substitutionally W-doped MgZnO2 (Pmc21, 12.5% of Zn sites, 2.6×10²¹ cm⁻³), ordered alloy host, neutral dopants in a periodic supercell, lattice fixed at undoped r2SCAN values, Cs site, without spin-orbit coupling by TASK on r2SCAN geometries (remark: not checked against measurements; the host is distorted throughout the cell; another form is close in energy, and other methods may prefer it; the valence band edge is ill-defined) -> calculated mean energy of the second-lowest majority-spin impurity band in the gap above the valence band edge 2.76 eV, calculated bottom of the second majority-spin impurity band from the bottom of the gap, above the valence-band edge 2.64 eV, calculated E_top − E_VBM of the second-lowest majority-spin impurity band in the gap 2.87 eV, filled fraction of the second-lowest in-gap impurity band (majority spin) 100 %, fraction on the tungsten atom of the second-lowest majority-spin impurity band in the gap 72 %, neighbor-atom character around W of the second-lowest in-gap impurity band in the majority-spin channel 16 %
aqueous reaction step H3PO4 + Zr(OH)3(OZrF2(OH)) → ZrF2(OH)(OP(O)(OH)2) + Zr(OH)4, un-ionized molecules at 1 M in pure water, without explicit solvation by DLPNO-CCSD(T)/CBS//B3LYP-D4 plus ωB97M-V/SMD solvation (remark: checked against only a few measurements) -> G(products) − G(reactants) at 25 °C -6.4 kJ mol⁻¹
hydroxylated bixbyite In2O3(111) surface with 3.4 bridging OH groups per nm², surface In atom (bonded to 5 O, and to F of the adsorbate; 1.4 Å below the adsorbate-free surface's top heavy atom; one of 2 alike) beside the adsorbed product of the step O-H* + WF6 → O-WF5* + HF, surface concentration Γ = 0.56 nm⁻² by HSE06 ΔSCF on r2SCAN+rVV10 geometries (remark: its lab check passed, but had no case like this; its calibration, in a metal, may not carry over; the product may have lower forms) -> binding energy Eb of the indium 3d5/2 level with respect to the vacuum level of the surface without adsorbates (calibrated to one measured line) 448.62 eV
baddeleyite-type (P21/c) HfO2 with 3.12% of O sites left empty and no charge compensation of the vacancies, in-plane lattice fixed to that of the (111)-oriented polar phase under 0% biaxial strain, own lowest-energy orientation, Hf32O62 supercell by r2SCAN+rVV10 (remark: not checked against measurements; the monoclinic phase is strongly distorted) -> energy relative to the polar orthorhombic Pca2_1 film 52.8 meV per formula unit
single arsenic vacancy near the interface of fully strained In0.5Al0.5As on (001)-oriented In0.5Ga0.5As, distance into In0.5Al0.5As from interface 1: 2.2 Å, first coordination shell of 2 Al and 2 In by TASK (remark: one site in one model; one charge is only metastable; the defect moves or rebonds away from this site; includes a wider rearrangement of the stack; not converged with the cell's size; the same calculation in HSE06 missed its lab check) -> trap energy ET − EV for the -2/-3 transition, with respect to the In0.5Ga0.5As valence band 1.07 eV
amorphous SiO2 with 4.1 OH per nm², etch step (*O)2SiF(OH) + HF(g) + NH3(g) → (*O)2SiF2 + H2O(g) + NH3(g) (HF replacing OH, with NH3 as the proton's relay), at a site where one Si atom starts bonded to F at 1.59, O at 1.59, O at 1.61, O at 1.63 Å, 1.45 nm² cell by ωB97M-V//r2SCAN+rVV10 (remark: not checked against measurements; a proton is already shared or passed in the adsorbed state; one patch of a glass that a learned potential made; one site of one small amorphous model; the reference surface relaxed to a lower form; the surface is metastable, as it has a lower form) -> co-adsorption energy of both molecules before reaction (negative if bound) -1.48 eV
the intermediate in the aqueous cleavage of the B-O bond of B(OH)2-OSi(OH)3 (a cluster model of borosilicate glass) by F⁻, 6 further explicit waters, etchant at 1 mol/L, associative path; at this point: adduct by ωB97M-V/SMD//B3LYP-D4 -> WBI(B–O_leaving) 0.79, net atomic charge of the boron centre from intrinsic atomic orbitals 0.92 e, q_IAO(leaving O) -0.91 e, Wiberg bond index (WBI) for the new B-F bond 0.64
amorphous GaZnO_x (Ga/Zn = 2/1), O atom (bonded to 2 Ga and 1 Zn; 2.94 Å from the defect) at an O vacancy (charge +2; the missing O was bonded to 2 Ga and 2 Zn; nearest metals Ga at 2.2 Å, Zn at 2.4 Å, Ga at 2.4 Å, Zn at 2.7 Å and Zn at 2.8 Å) by r²SCAN (remark: not checked against measurements; a learned potential made the glass; without the cell's charged background, about 0.2 eV higher per unit of positive charge; with the core hole its sign may differ) -> initial-state O 1s binding energy relative to the average for oxygen in the defect-free film -0.69 eV, O 1s binding energy shift without final-state effects, relative to the same atom in the absence of the defect -0.03 eV
MgO [Fm-3m], vacancy of O, net spin 1 μB at charge +1 and 0 μB at charge 0 by HISS (remark: such values missed their lab check) -> luminescence band width at 0 K for capture of an electron by the defect with charge +1 0.71 eV, photoluminescence linewidth at 0 K for recombination of a valence-band hole with the defect in charge state 0 0.72 eV
reaction Rh(cyclo[CCHCHCHCH])* → Rh* + cyclo[CCHCHCHCH]* on Si-terminated MnP-type RhSi(011) (axes b < a < c) precovered with 15.2 Si per nm², periodic surface cell of 1.58 square nanometres by rev-vdW-DF2 (remark: the saddle has no imaginary mode on a rigid slab; the surface itself rearranges) -> dTS(Rh-C), breaking bond 2.84 angstrom, net Bader charge of the adsorbate at the transition state -2.18 e, ZPE(TS) − ZPE(reactant state) -0.04 eV
tantalum monocarbide [Fm-3m], vacancy-assisted iron migration, replacing tantalum, with a tantalum-site vacancy as its partner by PBEsol on r2SCAN geometries (remark: not checked against measurements) -> Eb(solute–vacancy), with Eb > 0 for attraction -0.05 eV
HfO2 (monoclinic, (010) orientation) between TiN(001) electrode layers, F on N's site (in the electrode's outer plane; nearest its centre are F at 0.0 Å, Ti at 2.3 Å and Ti at 2.3 Å) in a stack by PBEsol on r2SCAN geometries (remark: atoms' shifts narrowly missed their lab check; one small model of the interface; the stack has a lower, rebuilt form) -> defect-induced initial-state Ti 2p binding-energy shift averaged over 4 atoms 2.3 Å from the defect center (lower-valued of 2 site types at that distance) -0.11 eV, initial-state Ti 2p BE shift due to the defect for the atom with the higher of 2 distinct values 2.3 Å from its center 0.06 eV, initial-state O 1s binding energy shift due to the defect, for a single atom 2.8 Å from the defect centre 0.16 eV, initial-state N 1s core-electron binding energy shift (ΔCEBE) induced by the defect on one atom lying 2.9 Å from its centre, the lower in value of 2 classes at that radius -0.09 eV, initial-state N 1s BE shift due to the defect for the atom with the higher of 2 distinct values 2.9 Å from its center -0.02 eV, defect-induced initial-state N 1s binding-energy shift averaged over 2 atoms 3.0 Å from the defect center (lower-valued of 2 site types at that distance) 0.06 eV
bare (010) β-Ga2O3, surface O atom (bonded to 2 Ga, and to W of the adsorbate; 0.2 Å below the adsorbate-free surface's top heavy atom) beside reacted WF6 (split into F5W (on Ga and O) and F (on Ga)), surface concentration Γ = 0.73 nm⁻² by r2SCAN ΔSCF on r2SCAN+rVV10 geometries (remark: its lab check passed, but had no case like this; the surface is metastable, as it has a lower form; other products may be lower) -> binding energy Eb of the oxygen 1s level with respect to the vacuum level of the surface without adsorbates (calibrated to one measured line) 537.09 eV, O 1s CLS relative to the substrate component 0.75 eV, initial-state contribution to the substrate-referenced oxygen 1s binding-energy shift 0.72 eV, final-state term of ΔEB(O 1s) relative to the substrate peak 0.03 eV
bare Pnma-NiSi(010) (shortest cell edge along b), F atom (bonded to Ta; F-Ta 1.84 Å) of intact adsorbed TaF5, surface concentration Γ = 0.89 nm⁻² by PBEsol ΔSCF on r2SCAN+rVV10 geometries (remark: not checked against measurements; the thin slab distorts; the surface is metastable, as it has a lower form; partly dissociated, with a bond stretched by over 18%; at best metastable, as a reacted form is lower) -> ΔEB(F 1s) + Φ(adsorbate-free surface), relative to the average over 5 F bonded to Ta in gaseous TaF5 -2.68 eV
one Ni atom adsorbed on the Co(0001) slab with an applied equibiaxial tensile strain of 3% by r2SCAN+rVV10 (remark: this method missed its lab check on metal adatoms) -> Ead, free-atom reference (negative for exothermic adsorption) -3.788 eV
hydroxylated (-111) face of monoclinic-phase HfO2 with singly coordinated OH at 2.3 nm⁻² and bridging OH at 2.3 nm⁻², band of the bend of OH bonded to two Hf (the higher in wavenumber of 2 such; 2 modes per cell) at the reacting site before the step O-H* + MoF6 → O-MoF5* + HF, slab model with a cell area of 1.3 nm² by r2SCAN+rVV10 (remark: such values missed their lab check in r2SCAN+rVV10; other bonds also changed, which the equation doesn't show) -> position of the band's lowest-lying mode in the harmonic approximation 1079 cm^-1, position of the band's highest-lying mode in the harmonic approximation 1088 cm^-1
rutile TiO2 [P42/mnm], Pd on Ti's site, net spin 2 μB at charge +2 and 1 μB at charge +1 by DD-r2SCAN + one-dimensional multiphonon theory with HSE06 coupling (remark: the same atoms are lower as another defect; depends on the cell's size; the host also self-traps holes; from an extrapolated curve; such values missed their lab check badly, and real capture can be far faster) -> hole capture cross section by direct multiphonon emission at 300 K for the defect in charge state +1 1.2e-15 cm²
TiN(111), with a full layer of NH in the places of the next N, surface N atom (bonded to 2 H and 3 Ti; donating 2 H bonds to N; 0.2 Å above the adsorbate-free surface's top heavy atom) beside adsorbed atomic H, coverage 1.08 per nm² by r2SCAN ΔSCF on r2SCAN+rVV10 geometries (remark: its lab check passed, but had no case like this; an idealized termination) -> initial-state contribution to the substrate-referenced nitrogen 1s binding-energy shift -0.06 eV
the reaction cyclo[CH2CH2CH2CH2CHCH]* → cyclo[CH2CH2CH2CHCHCH]* + H* on Ir(100) by r2SCAN+rVV10//rev-vdW-DF2 (remark: the same calculation in rev-vdW-DF2 missed its lab check) -> activation energy from the adsorbed reactant 0.20 eV, saddle-point energy with respect to the gaseous reactant -1.90 eV
LaF3(0001) slab, ligand transfer F* + B(OCH3)3 → OCH3* + BF(OCH3)2, which hands OCH3 to a top La atom (originally bonded to 9 F), in-plane supercell area: 1.33 nm2 by RPBE//r2SCAN+rVV10 (remark: not checked against measurements; other bonds change too) -> net reaction energy including product desorption, relative to the separated reactants 0.53 eV, reaction energy of the product desorption step 0.02 eV
abstraction SiH(CH3)3(g) + F(g) → Si(CH3)3(g) + HF(g) by CCSD(T)//ωB97X-D3(BJ) -> ΔH_rxn at 298 K -170.8 kJ mol⁻¹
Cu2O(111), clean surface, band of the antisymmetric Cu-O stretch of O bonded to three Cu and Hf (one mode per cell) at the reacting site after the step HfCl4 → HfCl3* + Cl*, slab model with a cell area of 1.2 nm² by GGA-PBEsol (remark: another termination may be more stable; the product may have lower forms) -> average length of the stretching bonds 1.857 angstrom
elementary step CF3CO* + * → CF2CO* + F* on Rh(100) by rev-vdW-DF2 (remark: not checked against measurements) -> ΔrE for separately adsorbed species -0.02 eV
H interstitial defect near the Al2O3–In0.5Ga0.5As(110) interface, 0.2 Å into the amorphous Al2O3 from interface 2, the lower (110) face of In0.5Ga0.5As against Al2O3, bonded to 1 As at charge +1, bonded to 1 Al + 1 Ga at charge -1 by HISS (remark: one site in one model; includes a wider rearrangement of the stack; the same calculation in HSE06 missed its lab check) -> trap energy ET − EV for the +1/-1 transition, with respect to the In0.5Ga0.5As valence band 0.72 eV